Task: estimate the r2SCAN+rVV10 result for the reaction O-H* + RuCp2 → O-Ru(C5H5)* + CpH (RuCp2 = bis(cyclopentadienyl)ruthenium) at a full inhibitor layer of acetic acid (bound by AcOH + OH* → C2H3O2* + H2O; 0.7 per nm²) on methylated amorphous SiO2 (a model of SiOCH), with 2.8 Si-CH3 and 1.4 OH per nm² (1.45 nm² cell) (remark: not checked against measurements; one patch of a glass that a learned potential made; the slab may have a lower form).
Answer: transition-state energy (relative to the separated reactants) 1.96 eV, activation barrier (from the adsorbed state) 2.53 eV, shift of the transition-state energy by the inhibitor (inhibited less uninhibited surface, each at its best site) 0.62 eV, reaction energy (from the separated reactants to the adsorbed products) 1.11 eV and reaction energy (from the separated reactants to the separated products) 2.62 eV